DFT results

Calculations on Fe13Mn3 intermetallic (P4/mmm) with PBEsol yield a density of 8.600 g/cm³, a mean distance to the nearest neighbour of 2.405 Å, a lattice constant a of 5.577 Å, a lattice constant c of 5.530 Å and a mean distance from the Mn site to its 8 nearest neighbours of 2.406 Å.
Calculations on PtNi2GeSi2 (Pm) with PBEsol yield a density of 9.467 g/cm³, a mean distance to the nearest neighbour of 2.387 Å, a lattice constant a of 4.857 Å, a lattice constant b of 3.298 Å, a lattice constant c of 9.664 Å and a β of the conventional cell of 90.08 °.
With PBEsol, we obtain for Sr2NbZrO6 (P4/mmm) a density of 5.581 g/cm³, a mean distance to the nearest neighbour of 2.193 Å, a lattice constant a of 4.074 Å, a lattice constant c of 8.164 Å and a mean distance from the Zr site to its 6 nearest neighbours of 2.053 Å.
With PBE, we obtain for Zn2La intermetallic (Fd-3m) a density of 6.988 g/cm³, a mean distance to the nearest neighbour of 2.992 Å, a lattice constant a of 8.003 Å and a mean distance from the Zn site to its 6 nearest neighbours of 2.830 Å.